KAg3HfSe4 (P-43m) | GAM | average electron effective mass: 0.29 m₀
anti-Ruddlesden-Popper Sr$_4$Sb$_2$O | DFT-PBEsol | elastic constant C$_{13}$: 24.07 GPa | elastic constant C$_{33}$: 79.50 GPa | elastic constant C$_{44}$: 25.12 GPa | Hill-averaged Poisson ratio: 0.230 | polycrystalline longitudinal sound velocity: 4.175 km s⁻¹ | aggregate shear-wave velocity V$_S$: 2.474 km s⁻¹
Nb3VZn2C2 (P3m1) | DFT-r2SCAN | mass density: 7.236 g/cm3 | average nearest-neighbor distance: 2.292 angstrom | a: 3.088 angstrom | cell parameter along the c axis: 13.46 angstrom | ⟨d⟩ from the Zn site to its 12 NNs: 2.956 angstrom
GaFe$_3$Ge$_2$ (Cmmm, No. 65) | DFT-HSE06 | DOS within ~0.4 eV of E$_F$: 0.343 states/eV per atom | electron spin polarization in an energy window around E$_F$: -6.42 % | maximum local spin moment: 2.828 μ_B